Computed values

zinc blende cadmium(II) sulfide, P_i defect
functional: DD-RSH-CAM
remark: a lower state may be missing; this method missed its lab check
donor level (0/+1) above Ev: 1.82 eV
donor level (0/+1) below Ec: 0.86 eV

ferroelectric LiNbO3 in R3c, N on O's site
functional: HSE06 hybrid DFT
remark: an unsure finite-size correction; the host's gap is unsure; not checked against measurements
transition level (+4/+5) above Ev: 1.90 eV
transition level (+4/+5) below Ec: 3.33 eV

one Ru atom inserted into a silicon-rich a-SiN:H network containing 13% hydrogen, averaged over the lowest-energy site in each cell
functional: HSE06 on r²SCAN geometries
remark: not checked against measurements; the glass is a bond-switching model; a charge between them is left out, as it didn't stay on the guest; inside a band
transition level (+2/+4) above Ev: -0.20 eV

beta-Si3N4 in P63/m, interstitial H, net spin 0 μB at charge +1 and 1 μB at charge 0, in a metastable form at charge +1
functional: r2SCAN meta-GGA
remark: one charge is never the lowest (negative U); this method missed its lab check
donor level (0/+1) above Ev: 2.80 eV
donor level (0/+1) below Ec: 2.19 eV

rhombohedral YOF in R-3m, interstitial B
functional: r²SCAN with HSE06 band edges
remark: a lower state may be missing; the host's gap may be too narrow
donor level (0/+1) above Ev: 4.52 eV
donor level (0/+1) below Ec: 2.12 eV
triple acceptor level (−3/−2) above Ev: 5.75 eV
triple acceptor level (−3/−2) below Ec: 0.89 eV

an extra Rh atom in hydrogenated amorphous silicon nitride (SiN:H) with 20% H, mean over cells' lowest sites
functional: DD-PBE0 on r²SCAN geometries
remark: not checked against measurements; the glass is a bond-switching model
transition level (−1/+1) above Ev: 3.09 eV

YAG (yttrium aluminum garnet), Cu_i defect
functional: HSE06 hybrid DFT
remark: a lower state may be missing; less sure for a partly filled d or f shell; the host's gap may be too narrow; this method missed its lab check
double donor level (+1/+2) above Ev: 2.10 eV
double donor level (+1/+2) below Ec: 4.20 eV

Si (silicon), Ti_i defect, global-minimum configuration found for each charge state
functional: r2SCAN meta-GGA
donor level (0/+1) above Ev: 0.70 eV
d(ET − EV)/dp, +1/0 level: -20 meV/GPa
∂(E_CBM − ε(+1/0))/∂P: 2 meV/GPa
lab value: Si (Fd-3m): defect level above the valence band = 0.89 eV (for Ti, donor (0/+), interstitial)

monoclinic zirconium oxide in #14, Mo_Zr defect, μ_tot(q = +1) = 1 μB, μ_tot(q = 0) = 2 μB
functional: r2SCAN meta-GGA
remark: this method missed its lab check
donor level (0/+1) above Ev: 2.11 eV
donor level (0/+1) below Ec: 2.04 eV

N on S's site in free-standing monolayer MoS2 (2H) under 2% biaxial compression
functional: rev-vdW-DF2
remark: such values missed their lab check
donor level (0/+1) above Ev: -0.28 eV
donor level (0/+1) below Ec: 2.09 eV
ε(+1/0) − E_vac: -6.34 eV
acceptor level (−1/0) above Ev: 0.77 eV
acceptor level (−1/0) below Ec: 1.04 eV
ε(0/-1) − E_vac: -5.29 eV

W adatom at the Se surface of suspended single-layer Janus 2H-WSSe
functional: dielectric-dependent range-separated hybrid r²SCAN
remark: the same atoms are lower as another defect; such values missed their lab check
donor level (0/+1) above Ev: 0.80 eV
donor level (0/+1) below Ec: 1.97 eV
ε(+1/0) − E_vac: -5.32 eV
acceptor level (−1/0) above Ev: 2.66 eV
acceptor level (−1/0) below Ec: 0.10 eV
ε(0/-1) − E_vac: -3.45 eV

Y substituting for W adjacent to V_S in free-standing monolayer 2H-WS2
functional: rev-vdW-DF2
remark: such values missed their lab check
double acceptor level (−2/−1) above Ev: 1.83 eV
double acceptor level (−2/−1) below Ec: 0.03 eV
ε(-1/-2) − E_vac: -4.10 eV

α-quartz SiO2 in P3221, interstitial F
functional: DD-RSH-CAM
remark: a lower state may be missing; the guest may have taken a host atom's site; the host's gap may be too wide; this method missed its lab check
donor level (0/+1) above Ev: 2.98 eV
donor level (0/+1) below Ec: 7.94 eV

HfZrO4 in Cmmm, S on O's site, on the 4j site with 2 Hf + 1 Zr neighbours at a mean 2.10 Å
functional: r²SCAN with HSE06 band edges
remark: an unsure finite-size correction; the host's gap may be too narrow
transition level (+4/+6) above Ev: 1.73 eV
transition level (+4/+6) below Ec: 3.57 eV

Cu on Se's site in free-standing monolayer 2H-MoSe2
functional: r²SCAN+rVV10 + spin-orbit coupling
remark: such values missed their lab check
donor level (0/+1) above Ev: 0.28 eV
donor level (0/+1) below Ec: 1.18 eV
ε(+1/0) − E_vac: -5.20 eV
acceptor level (−1/0) above Ev: 1.14 eV
acceptor level (−1/0) below Ec: 0.32 eV
ε(0/-1) − E_vac: -4.34 eV

Sn on O's site in free-standing monolayer SnO
functional: HSE06 hybrid DFT
remark: such values missed their lab check
double acceptor level (−2/−1) above Ev: 2.91 eV
double acceptor level (−2/−1) below Ec: 1.08 eV
ε(-1/-2) − E_vac: -3.19 eV